{"formula": "Hf7SnO16", "sg": "P1", "xc": "DFT-r2SCAN", "bulk modulus [GPa]": 218}
{"formula": "HfTaSiBO8", "sg": "I-4m2", "xc": "DFT-r2SCAN", "bulk modulus [GPa]": 270}